h-boron nitride [P6_3/mmc, no. 194], Mg_B–C_N, at the measured lattice, charge +1, spin 1/2, about Cs symmetry, nucleus: Mg with 3 N at 2.01 to 2.10 Å and 1 C at 2.10 Å, part of the defect, 2.01 Å from the atom with the most spin by r2SCAN on HSE06 geometries (remark: the isotropic part lacks core polarization) → ²⁵Mg isotropic hyperfine coupling constant 3.87 MHz, axial component b of the ²⁵Mg hyperfine tensor (A∥ = A_iso + 2b) -0.92 MHz
wurtzite CdS (P6₃mc) in which Br replaces 6.25% of the S atoms, a dopant density of 1.2×10²¹ cm⁻³, periodic dopant array, charge state q = 0, cell fixed to the undoped r2SCAN+rVV10 lattice, no SOC by LAK on r2SCAN geometries (remark: not checked against measurements) → EF − EC (undoped host with the same number of electrons in jellium) 1.286 eV